DFT results

Calculations on CdZn4S3Te2 (Imm2) with HSE06 hybrid DFT yield a theoretical band gap of 1.56 eV.

Calculations on Au2Ag8InSb (C2/m) (at 5 GPa) with HSE12 yield a theoretical band gap of 0.00 eV.

Calculations on PtAlPb (F-43m) with TPSS yield a theoretical band gap of 0.00 eV.

Calculations on beta-zirconium(IV) molybdate (-2.25% uniaxial strain along [001]) with DFT (PBEsol) yield a theoretical band gap of 2.94 eV.